Calculated properties

| Compound | Space group | Theory | Result |
|---|---|---|---|
| FeLaNiSi2 | I-4m2 | DFT-HSE06 | V/N 16 Å3/atom |
| cubic antiperovskite Ba3OSn | - | PET-OMat-S (machine-learned potential) | lowest zone-center optical phonon frequency (negative if imaginary) 43.65 cm⁻¹ |